NiLuSi₃ (Cmmm) by DFT-r2SCAN -> interband ε_2 at 0.5 eV 34, interband ε_2 at 0.75 eV 24, interband ε_2 at 1 eV 16, interband ε_2 at 1.25 eV 19, interband ε_2 at 1.5 eV 18, interband ε_2 at 2 eV 20
Rb₃AmP₂O₈ (P-3m1) by DFT-r2SCAN -> maximum local spin magnetic moment μ_spin within a sphere 5.44 μB
Mg12Au2Ga5 (C2/m) by DFT-r2SCAN -> calculated electronic band gap 0.00 eV
VMnMg₆O₈ (P4/mmm) by r2SCAN+U -> maximum local spin magnetic moment μ_spin within a sphere 4.14 μB
BaSCNCl (P2₁/m) by DFT-r2SCAN -> per-atom electron population of the occupied S(3p) states 4.4, sulfur 3p band centre (filled states only, valence band top at zero) -1.95 eV, per-atom electron population of the occupied Cl(3p) states 5.8, chlorine 3p band centre (filled states only, valence band top at zero) -1.82 eV
C₁₆H₁₄N₄O₂ (P-1) by r2SCAN+rVV10 -> electron effective mass at 6° from the b axis 10 m_0
BiCa₆O₈ (Fm-3m) by DFT-r2SCAN -> magnetization M 0.03 Bohr magnetons per atom
Zn₂NaRbBr₆ (C2/c) by r2SCAN+rVV10 shifted to the HSE06 gap -> RI at 589 nm (along c) 1.71, RI at 589 nm (along b) 1.72, refractive index at 589 nm normal to the bc plane 1.75